First-principles data

Y2ZnIn(110) surface in Fm-3m, 7.7 Å thick film by r²SCAN+SOC → surface energy 1.1 J/m²
Ta6CoSn2 in P31m, Pb_{Sn}, 1-in-6 replacement by DFT (r2SCAN) → density of states within about 0.4 eV of the Fermi level 0.586 states/eV per atom
Sc6ZrS8 in Fm-3m, neutral Zr_{Sc}, calculated in a cell of 30 atoms by DFT (r2SCAN) → mean outward shift of the defect site's first shell of neighbours 0.022 Å, largest shift of a host atom 0.027 Å
Be3HgZn2Te6 in P3m1, neutral Be vacancy (site 2 of 3), 36-atom cell, from the pure elements by DFT-PBEsol → formation energy 1.2 eV
Hf2CuGe2(100) surface in C2/m, 8.9 Å thick film by DFT (LDA) → work function 4.3 eV
LaZn3Al in I4mm by MS0 → density of states within about 0.2 eV of the Fermi level 0.411 states/eV per atom
BaSrBiF2(100) surface in I4mm, 8.2 Å thick film by HSE12s → work function 2.8 eV
LaCuAlSi2 in I-4m2, (100) surface, 4.1 Å film by WC → work function 3.6 eV
LuAlO3 in Pm-3m by HISS → hole mass (harmonic mean over directions) 0.730 m_e
Li4RuH6 in R-3c, neutral O_{i}, calculated in a cell of 44 atoms by PBEsol+DMFT → largest lasting moment of a d shell in the paramagnet 0.058 μB, largest instantaneous moment of a d shell 1.175 μB
ordered Ba0.25Ca0.75Al2 in P3m1, Sc_{Ca} (next to 12 Al, 3 Ba and 1 Ca), 1-in-9 replacement by DFT-PBEsol → substitution energy 0.2 eV
In2Ga2AsSb3 in Pm, P_{Sb} (site 3 of 3), 1-in-12 replacement by DFT-PBEsol → substitution energy -0.4 eV
Sc3RuPt2 in P4/mmm, neutral v_{Sc} (14-fold site), 24-atom cell, chemical potentials of the pure elements by PET-OMAD-S (machine-learned potential) → formation energy 3.9 eV
ScNiAlN(100) surface in P4/nmm, 9.9 Å thick film by DFT-PBEsol → surface energy 1.7 J/m²
FeNi6(100) surface in I4/mmm, 4.9 Å thick film by DFT (r2SCAN) (remark: doubtful: the cells may differ in a second way, such as a distortion that only some of them made, so their differences needn't come from the stated change) → surface energy 2.5 J/m²
SrMg2Zn2O5 in C2/m by DFT (r2SCAN) → density 5.082 g/cm³, mean distance to the nearest neighbour 2.110 Å, lattice constant a 9.995 Å, lattice constant b 3.080 Å, lattice constant c 8.137 Å, β of the conventional cell 115.1 °
Rb2PdH4 in I4/mmm, Ba substituting for Rb, 1 in 8 by hybrid DFT (HSE06) → computed widest gap near the Fermi level 3.441 eV, computed gap between filled and empty levels 0.000 eV
K2CdSn in Cmcm by DFT (r2SCAN) → lattice constant a 10.90 Å, lattice constant b 8.632 Å, lattice constant c 6.445 Å
Ca2IrSi in R3m, neutral v_{Ir}, 28-atom cell, chemical potentials of the pure elements by SevenNet-0 (machine-learned potential) → formation energy 2.2 eV
Ag2CuAsO4 in P1 by MACE-MPA-0 (machine-learned potential) → formation energy -0.8 eV per atom
CaY2GaO in P4/mmm by mBEEF → density of states within about 0.4 eV of the Fermi level 0.429 states/eV per atom
TiFePt14 in P4/mmm, neutral Pt vacancy (site 4 of 5), 32-atom cell by DFT-PBEsol → density of states within about 0.4 eV of the Fermi level 1.019 states/eV per atom, spin polarisation near the Fermi level -0.98 %, net spin moment of the cell 8.354 μB, largest spin moment on one atom 3.230 μB
TaAl2C2 in P6_3/mmc, neutral Al_{Ta}, 40-atom cell, chemical potentials of the pure elements by PET-MAD-S 1.6 (machine-learned potential) → formation energy 0.3 eV
KTlS in P2_1/m, neutral K_{Tl}, calculated in a cell of 36 atoms by DD-RSH-CAM → computed widest gap near the Fermi level 2.843 eV, computed gap between filled and empty levels 2.843 eV